First-principles data

ZrIn3 (space group I4/mmm), r2SCAN structure
functional: HSE06 + Boltzmann transport with a constant relaxation time
remark: the same calculation in r2SCAN missed its lab check on Hall coefficients for a constant mean free path; so anisotropic that a polycrystal's value can lie far from the mean
ordinary low-field Hall coefficient R_H for B ∥ a at 295 K (negative for electrons): -5.80 ×10⁻¹⁰ m³/C
weak-field ordinary Hall constant at 295 K for a c-axis field (positive if hole-like): -3.19 ×10⁻¹⁰ m³/C
direction-averaged initial slope dρ_H/dB of the ordinary Hall resistivity at 295 K (negative if electron-like): -4.93 ×10⁻¹⁰ m³/C

Co at the (11-23)[1-100] symmetric tilt grain boundary of hcp Ru, substitutional at a Ru site 1.2 Å from the GB plane, one solute per 0.83 nm²
functional: r2SCAN meta-GGA
remark: this method missed its lab check
E_seg relative to a substitutional site in bulk Ru (negative if bound): -0.38 eV

[Pb(C2H2N3)(H2O)3]⁺(aq), distorted seesaw, singlet, ligand bound by 1 ring N; ligand, in any protonation state: 1,2,4-triazole
functional: B3LYP-D4/C-PCM with no outer waters
highest ν_harm: 3829 cm⁻¹

V_O in low-density a-InGaZnO4 (4.75 g/cm³), 168-atom model no. 2
functional: DD-PBE0 + transition-state theory with r2SCAN prefactors
remark: a learned potential made the glass; not checked against measurements; the highest saddle's energy is only estimated
log10 D (cm²/s) at 100 °C, E_F at the CBM, with trapping in charge state 0: -47.3
log10 D (cm²/s) at 200 °C, E_F at the CBM, with trapping in charge state 0: -37.2
log10 D (cm²/s) at 300 °C, E_F at the CBM, with trapping in charge state 0: -30.6
log10 D (cm²/s) at 400 °C, E_F at the CBM, with trapping in charge state 0: -26.0

gaseous Mo(tBu)Cl5⁻, doublet, rearranged, anion of: (tert-butyl)pentachloromolybdenum
functional: ωB97X-D3(BJ)
remark: lacks the spin-orbit correction
Hirshfeld atomic charge of Mo: 0.37 e
least positive Hirshfeld partial charge among the chlorine atoms: -0.38 e
maximum Hirshfeld atomic charge q_max(Cl): 0.06 e
unpaired spin population on molybdenum from Hirshfeld analysis: 0.82
lowest Hirshfeld spin population on a single Cl atom: 0.01
highest Cl Hirshfeld spin population: 0.08

β-Si3N4(0001) with surface densities of 6.0 nm⁻² for NH2 and 6.0 nm⁻² for NH, band of the symmetric N-H stretch of weakly hydrogen-bonded NH2 bonded to Si (4 modes per cell) at the reacting site before the step N-H* + Hf(MeCp)2Me(OMe) → N-Hf(MeCp)2(OMe)* + CH4, cell area 1.5 nm²
functional: r2SCAN+rVV10
remark: such values missed their lab check in r2SCAN+rVV10
intensity-weighted ⟨ν̃_harm⟩: 3498 cm⁻¹
vibrational wavenumber in the harmonic approximation with hydrogen exchanged for deuterium: 2529 cm⁻¹

gas-phase reaction MoOBr3 + SiH4 → Mo(O)HBr2 + SiH3Br
functional: CCSD(T)//PBE0-D3(BJ)
remark: not checked against measurements
ΔH_298K for the reaction: 14.8 kJ mol⁻¹

gaseous tBu, name: tert-butyl radical
functional: r2SCAN-D4//ωB97X-D3(BJ)
remark: not checked against measurements; the ion is at best metastable
anion vertical detachment energy: 0.24 eV